According to DFT (PBE), hexagonal cadmium zinc telluride (CdZnTe2) [P63mc] has a formation energy per atom of -0.4 eV atom⁻¹.